Simulation summary

Formula  Space group  System  Method  Remark  Result
O1-NiO2  P-3m1  -  optB88-vdW  doubtful: it relaxed to a cell whose proportions differ from the given one's by over 8%  calculated E<sub>g</sub> (direct) 1.051 eV
cubic C1 Mg2  Fm-3m  uniaxial strain ε = -1% along [111]  SCAN+rVV10  -  calculated E<sub>g</sub> (direct) 1.952 eV
orthorhombic Be1 Hg3 S2 Se2  Cmm2  -  B1WC  -  calculated E<sub>g</sub> (direct) 1.122 eV; median photon energy of the optical transitions 4.777 eV
C30H20  P-1  at 1 GPa  HISS  -  calculated E<sub>g</sub> (direct) 2.240 eV
monoclinic ordered WSe<sub>0.25</sub>Te<sub>1.75</sub>  Pm  -  HSE06@PBE  -  calculated E<sub>g</sub> (direct) 1.202 eV
BiTlSeTe  P-6m2  -  HSE06  -  calculated E<sub>g</sub> (direct) 1.030 eV; G<sub>VRH</sub> 17.57 GPa; modulus of elasticity (Hill average) 45.13 GPa; elastic constant C<sub>11</sub> 58.79 GPa; elastic constant C<sub>12</sub> 25.18 GPa; elastic constant C<sub>13</sub> 23.54 GPa
cubic Ca1 F6 Ti1  Fm-3m  under biaxial strain of -1% in the (001) plane  HSE06  -  calculated E<sub>g</sub> (direct) 7.104 eV; strain energy 2.416 meV/atom; mean in-plane normal stress in the tension-positive convention -1.877 GPa
Ga4Te2SeS  R3m  -  HSE06+D3(BJ)  -  calculated E<sub>g</sub> (direct) 1.220 eV; directionally averaged hole effective mass (harmonic mean) 0.254 m_e; G<sub>VRH</sub> 23.41 GPa; modulus of elasticity (Hill average) 57.63 GPa; elastic constant C<sub>11</sub> 97.96 GPa; elastic constant C<sub>12</sub> 25.15 GPa
tetragonal Cu1 Mg1 Rb1 Te2  I-4m2  uniaxial strain ε = +2% along [110]  DD-RSH-CAM  -  calculated E<sub>g</sub> (direct) 3.096 eV
tetragonal Ba4 Hf3 S10  I4/mmm  -  LDA  -  calculated E<sub>g</sub> (direct) 0.786 eV
SnGe4Si7  Cm  -1% biaxial strain in the (010) plane  GW (G₀W₀@PBE)  doubtful  calculated E<sub>g</sub> (direct) 0.655 eV
BeMnS2  I-42d  at 4.5 GPa  HSE06  -  calculated E<sub>g</sub> (direct) 3.792 eV; largest local magnetic moment (spin contribution) 4.358 μB; median photon energy of the optical transitions 8.372 eV
rhombohedral Ag2 Cl6 In1 Li1  R3  -  HSE06  -  calculated E<sub>g</sub> (direct) 3.651 eV
rhombohedral Ba3 O9 W2  R-3m  -  vdW-DF-cx  -  calculated E<sub>g</sub> (direct) 2.669 eV
orthorhombic Br1 Cs2 F3 Pd1  Amm2  under biaxial strain of -2.25% in the (001) plane  HSE06  -  calculated E<sub>g</sub> (direct) 3.415 eV; strain energy 3.395 meV/atom; mean in-plane normal stress in the tension-positive convention -0.824 GPa
Cd1 O6 Sn5  -  two-dimensional crystal, -0.8% equibiaxial in-plane strain  LDA  -  calculated E<sub>g</sub> (direct) 1.379 eV